Simulation summary

crystal; symmetry; theory; result
triclinic Mo1 Nb6 Ti2; P-1, #2; r2SCAN; "average Bader volume per Ti atom 12.9 Å^3; average Bader volume per Nb atom 18.8 Å^3; average Bader volume per Mo atom 18.9 Å^3"
triclinic C7H7CeN2O8; P-1, #2; r2SCAN+rVV10; CBM effective mass 7.20 m_0
monoclinic Ca5 O6 V1; C2/m, #12; r2SCAN+U; "electron effective mass at 20° from the a axis 0.73 m_0; conduction-band effective mass at 20° from the normal to the (001) plane 0.89 m_0; me*[010] 0.94 m_0"
hexagonal Ag1 Ga1 Sr1; P63/mmc, #194; r2SCAN; "first-neighbor distance r(Ag–Ga) 2.67 Å; first-neighbor distance r(Sr–Ag) 3.39 Å"
monoclinic K3 La1 S6 U2; C2/m, #12; r2SCAN+rVV10; "La local moment 0.06 Bohr magnetons; U local moment 2.56 Bohr magnetons"
tetragonal Ba2 Ga3 Pd4 Sn1; P-4m2, #115; r2SCAN; "imaginary part of the dielectric constant due to interband transitions at 0.5 eV 88; imaginary part of the dielectric constant due to interband transitions at 0.75 eV 46; imaginary part of the dielectric constant due to interband transitions at 1 eV 39; imaginary part of the dielectric constant due to interband transitions at 1.25 eV 29; imaginary part of the dielectric constant due to interband transitions at 1.5 eV 23; imaginary part of the dielectric constant due to interband transitions at 2 eV 12"
cubic praseodymium bismuthide; Fm-3m, #225; r2SCAN+rVV10; "imaginary part of the dielectric constant due to interband transitions at 3 eV 13; imaginary part of the dielectric constant due to interband transitions at 5 eV 9.3"
monoclinic H3 Mn2 Mo2 Na1 O10; C2/m, #12; r2SCAN+U; cell volume per atom 11.9 A^3/atom
triclinic F7 P1 Pb1; P-1, #2; r2SCAN+rVV10; "effective mass of holes at 2° to the a-axis 3.2 m_0; hole effective mass at 8° from [011] 6.2 m_0"
monoclinic H1 O9 Sr2 V3; P21/m, #11; r2SCAN+U; "vanadium 3d occupation number per atom 3.0; centroid of the occupied V 3d PDOS (E_VBM = 0) -3.94 eV; oxygen 2p occupation number per atom 4.9; centroid of the occupied O 2p PDOS (E_VBM = 0) -3.66 eV; hydrogen 1s occupation number per atom 0.3; centroid of the occupied H 1s PDOS (E_VBM = 0) -7.47 eV"
monoclinic Cs1 Eu1 H6 N3; C2/c, #15; r2SCAN; Eu local moment 6.68 Bohr magnetons
trigonal Al1 O8 Tl1 W2; P-3m1, #164; r2SCAN shifted to the HSE06 gap; "optical absorption edge at 1 μm⁻¹ (direct transitions only) 6.23 eV; computed absorption onset relative to the band gap 0.13 eV; optical absorption edge at 10 μm⁻¹ (direct transitions only) 6.30 eV; direct absorption coefficient at 589 nm 0.00 per μm; ideal solar conversion efficiency of a 0.5 micron thick PV cell without phonon-assisted absorption 0.0 %"